## InSbTe3 (space group P21/m, No. 11)
r2SCAN+rVV10 results
theoretical band-gap energy: 0.00 eV